Calculated properties

Q: What does RPBE on rescaled r²SCAN geometries give for an isolated 1.05 nm thick (11$\bar{2}$0) slab of Pd$_2$Al$_3$ intermetallic (P$\bar{3}$m1) (5-atomic-layer-thick film)?
A: The electronic density of states at the Fermi energy, N(E$_F$) is 0.335 states/(eV atom).

Task: estimate the LDA on r²SCAN+rVV10 geometries result for a slab model of the orthorhombic Pca21 HfO$_2$ (010) surface (free-standing, 6 cation layers) (top and bottom surfaces each with 4 adsorbed H$_2$O per 26 Å² cell, polar direction c) (remark: the same calculation in r2SCAN+rVV10 missed its lab check; the bare film is only metastable).
Answer: ΔE$_{ads}$ per H$_2$O vs. the bare slab (exothermic if negative) -1.638 eV

Q: What does r2SCAN give for a Ga atom (bonded to 5 O; to 4 O without the defect; 2.73 Å from the defect) at interstitial H (charge -1; as a hydroxyl; nearest metals Zn at 2.7 Å, Ga at 2.7 Å, Ga at 2.9 Å, In at 2.9 Å and Ga at 3.2 Å) in amorphous In-Ga-Zn oxide (In:Ga:Zn = 1:3:2) (remark: such values missed their lab check; a learned potential made the glass; metals trap two of the electrons, and in HSE06 such forms are almost never as stable as charge +1)?
A: The C_Q(⁷¹Ga) is -9.0 MHz and the electric-field-gradient (EFG) asymmetry η is 0.48.

Task: estimate the harmonic transition-state theory on r²SCAN+rVV10//rev-vdW-DF2 result for CH(ad) + O(ad) → C(ad) + OH(ad) on (100)-oriented Ir (remark: the same calculation in rev-vdW-DF2 missed its lab check on barriers).
Answer: log10 of the forward rate constant in s⁻¹ at 200 °C, per site at unit coverages -2.8, log10 of the forward rate constant in s⁻¹ at 300 °C, per site at unit coverages -0.1, log10 of the forward rate constant in s⁻¹ at 400 °C, per site at unit coverages 1.8 and base-10 logarithm of the per-site reverse rate constant in s⁻¹ at 300 °C and unit coverages 0.0

Task: estimate the TASK on r²SCAN+rVV10 geometries result for an orthorhombic (Pca2_1) Hf$_{0.5}$Zr$_{0.5}$O$_2$(001) ferroelectric capacitor with W(110) electrodes at zero bias (8 cation planes thick, ordered alloy, bcc W strained to fit the film, abrupt single-domain model, polarization counted from cubic fluorite, with Ti in place of all the outermost cations at its top interface, at the bottom electrode) (remark: the same calculation in r2SCAN+rVV10 missed its lab check; includes any change in the interface's bonding).
Answer: Φ$_n$(P away from electrode) − Φ$_n$(P toward electrode) -0.50 eV

Q: What does HSE06 give for a Ce-for-Si substitution in zircon (ZrSiO$_4$) (remark: a charge may not be stable; not checked against measurements)?
A: The lowest thermodynamically stable charge state is -3 e.

Task: estimate the optB86b-vdW on r²SCAN geometries result for Mn migration by the vacancy mechanism in W2C (P-31m) (on W's site, paired with a vacancy of W) (remark: not checked against measurements).
Answer: binding energy of the solute–vacancy pair (positive values mean binding) 0.14 eV

Task: estimate the CCSD(T)//ωB97X-D3(BJ) result for electron ionization of gaseous TaCl$_5$(PH$_3$) with neutral loss of TaCl$_5$ to leave PH$_3$⁺ and 2 free electrons (remark: not checked against measurements).
Answer: thermochemical threshold at 0 K 10.45 eV

Task: estimate the r²SCAN+rVV10//rev-vdW-DF2 result for the reaction Al(N(CH3)2)(Me-amd)* → Al(Me-amd)* + N(CH3)2* on Al/Cu-terminated θ-CuAl2(101) (Me-amd: N,N'-dimethylacetamidinate) (remark: the same calculation in rev-vdW-DF2 missed its lab check).
Answer: activation energy (E$_a$) relative to the adsorbed reactant state 0.83 eV

Q: What does optB88-vdW//rev-vdW-DF2 give for an adlayer of atomic C on Al-terminated D023-ZrAl3(110) (1.47 nm² cell) (remark: not checked against measurements; the surface itself rearranges; lies above a mixture of thinner and denser layers in rev-vdW-DF2)?
A: The adsorbate formation energy averaged over the layer, 4.1 nm⁻², with chemical potentials set by CH$_4$(g) and H$_2$(g) is 2.01 eV and the adsorbate formation energy averaged over the layer, 6.1 nm⁻², with chemical potentials set by CH$_4$(g) and H$_2$(g) is 1.82 eV.

Task: estimate the r2SCAN result for F on O's site in amorphous In-Zn oxide (In:Zn = 1:1) (at an O site originally bonded to Zn at 1.96 Å, In at 2.02 Å, In at 2.14 Å) (remark: a learned potential made the glass; not checked against measurements; one site in one model).
Answer: Fermi level, counted upwards from the conduction band minimum, at which the ion takes two electrons and parts into a neutral O vacancy and a distant ion (charge +1) 0.85 eV

Q: What does HISS give for a regular hafnium–oxygen bond near the interface of HfO$_2$ on GaAs(110) (1.8 Å into the amorphous HfO2 from interface 1, the upper (110) face of GaAs against HfO2, total charge 0, reaction: Hf-O + H2 → Hf-H + H-O) (remark: one path at one site in one model; the reactants have a lower arrangement; the products have a lower arrangement; not checked against measurements)?
A: The total-energy change from initial to final state is 0.71 eV.

Q: What does RPBE on r²SCAN geometries give for Hf migration by the vacancy mechanism in PtAl2 (Fm-3m) (on Al's site, paired with a vacancy of Al, rich limits set by the pure elements or spontaneous vacancies, ignoring other compounds) (remark: the same calculation in r2SCAN missed its lab check; diffusion in real samples may be far faster)?
A: The Pt-rich activation energy for diffusion via equilibrium vacancies is 1.59 eV and the Al-rich activation energy for diffusion via equilibrium vacancies is 2.91 eV.

Q: What does r²SCAN+rVV10 give for a slab model of the orthorhombic Pca21 ZrO$_2$ (011) surface (free-standing, 8 cation layers) (top and bottom surfaces each with 3 adsorbed HCl per 38 Å² cell, polar direction c) (remark: not checked against measurements; it may have no barrier to the lower form; only metastable)?
A: The percent change in the distance between cation planes 7 and 8 with respect to the bulk (counting from the positively polarized surface) is -0.6 %.

Q: What does LAK on r²SCAN geometries give for a Zn atom (bonded to 4 O; 3.73 Å from the defect) (the lower in coupling of 2 such) at an O vacancy (charge 0; the missing O was bonded to 1 In, 1 Ga and 2 Zn; nearest metals Zn at 1.6 Å, Zn at 1.7 Å, In at 2.2 Å, Ga at 2.4 Å and Zn at 2.8 Å) in amorphous multicomponent oxide with In, Ga and Zn cations in a mole ratio of 1:3:6 (remark: such values missed their lab check; a learned potential made the glass)?
A: The QCC C_Q for Zn-67 is 20.4 MHz.

Task: estimate the r²SCAN+rVV10 on rescaled r²SCAN geometries result for a S interstitial in RhAl intermetallic (Pm$\bar{3}$m) (energetically preferred site, S with 2 Al and 4 Rh neighbors, H$_2$S as the S source, H$_2$ released) (remark: not checked against measurements; the small cell strains the interstitial, raising its energy).
Answer: heat of solution without zero-point correction 5.87 eV and solution energy including r2SCAN zero-point energy 5.81 eV

Q: What does rev-vdW-DF2 give for monolayer GaSe on a polar monolayer of α-In2Se3-type In2Te3 (2×2 on √3×√3 cells, rotated by 30°, the polar layer strained to fit, as the polar layer's dipole switches from away from GaSe to toward it) (remark: not checked against measurements)?
A: The Δ[φ(vacuum above) − φ(vacuum below)] is 1.562 V and the shift in mean atomic-site electrostatic potential of GaSe with respect to that of the polar layer is 0.742 V.

Task: estimate the LDA on r²SCAN+rVV10 geometries result for the short-circuited TiN(111)/wz-Al$_{0.67}$Sc$_{0.33}$N(0001)/TiN(111) heterostructure with each electrode terminated by its Ti plane (8 cation planes thick, ordered alloy with zigzag chains of the rarer cation, rock-salt TiN strained to fit the film, abrupt single-domain model, with Sc in place of all the outermost cations at its top interface, polarized toward the top interface) (remark: the same calculation in HSE06 missed its lab check; the electrode is strained by up to 5.6%).
Answer: Schottky barrier for electrons Φ$_{Bn}$ (P away from the contact) 0.38 eV, φ$_{Bn}$ at the interface where P points from the film into the electrode 1.11 eV, Schottky barrier for holes Φ$_{Bp}$ (P away from the contact) 2.39 eV and p-type SBH (polarization into the interface) 1.66 eV

Q: What does rev-vdW-DF2 give for an ordered monolayer of the carboxylic acid C7HF5O2 (R-COOH → RCOO* + ½ H2, R = pentafluorophenyl) on clean ruthenium (0001) surface (remark: not checked against measurements; a small difference, which magnifies errors)?
A: The reaction energy per additional molecule as coverage goes from 2.65 to 3.17 nm⁻² (negative if favourable) is -2.3 eV and the reaction energy per additional molecule as coverage goes from 3.17 to 3.97 nm⁻² (negative if favourable) is -2.1 eV.

Task: estimate the HSE06 result for As on N's site next to B on Ga's site in wurtzite GaN (P63mc) (charge +1, spin 1/2, about Cs symmetry, nucleus: Ga with 4 N at 1.95 to 2.10 Å, 3.12 Å from the atom with the most spin) (remark: the isotropic part lacks core polarization).
Answer: smallest-magnitude principal value of the ⁶⁹Ga hyperfine tensor -16.9 MHz, middle principal value of A(⁶⁹Ga) by magnitude -21.4 MHz and gallium-69 hyperfine parameter along the principal axis of strongest coupling -22.0 MHz

Task: estimate the RPBE on r²SCAN geometries result for dissolved V in MoN (Pnma) (rich limits set by the pure elements or spontaneous vacancies, ignoring other compounds) (remark: not checked against measurements; the perfect host can distort, which makes this less sure; this route is in doubt).
Answer: equilibrium interstitial diffusion activation energy Q in the Mo-rich limit, measured from its lowest-energy site 8.57 eV and equilibrium interstitial diffusion activation energy Q in the N-rich limit, measured from its lowest-energy site 9.01 eV

Q: What does r2SCAN give for ZrN (zirconium nitride) (Fm$\bar{3}$m) (isotropic in-plane tensile strain, (110) orientation, out-of-plane lattice spacing optimized) (remark: past the first instability in r2SCAN)?
A: The length of the most stretched Zr–N bond at 10% biaxial strain is 2.522 Å, the length of the most stretched Zr–N bond at 12% biaxial strain is 2.568 Å, the length of the most stretched Zr–N bond at 14% biaxial strain is 2.614 Å, the length of the most stretched Zr–N bond at 16% biaxial strain is 2.660 Å, the length of the most stretched Zr–N bond at 18% biaxial strain is 2.706 Å and the length of the most stretched Zr–N bond at 20% biaxial strain is 2.752 Å.

Task: estimate the r2SCAN result for an O atom (bonded to 2 In, 1 Ga and 1 Zn; 3.22 Å from the defect) at an O vacancy (charge +2; the missing O was bonded to 1 In, 2 Ga and 1 Zn; nearest metals Zn at 2.4 Å, Ga at 2.5 Å, In at 2.8 Å, Ga at 2.9 Å and Ga at 3.5 Å) in amorphous multicomponent oxide with In, Ga and Zn cations in a mole ratio of 3:2:1 (remark: not checked against measurements; a learned potential made the glass; without the cell's charged background, about 0.2 eV higher per unit of positive charge; with the core hole its sign may differ).
Answer: ΔE$_B$(O 1s, initial state) with respect to the pristine-film O average 0.27 eV and change in the atom's initial-state O 1s binding energy on introducing the defect 0.35 eV

Q: What does RPBE on rescaled r²SCAN geometries give for an isolated 1.86 nm thick (110) slab of CoSi (cobalt silicide) (P2$_1$3) (36-atomic-layer slab, Si-terminated on both sides, each cut 0.58 Å above the next Co/Si layer) (remark: not checked against measurements)?
A: The excess energy with respect to bulk at 0 K is 0.133 eV per atom and the surface excess energy based on nominal area at 0 K is 1.83 J/m2.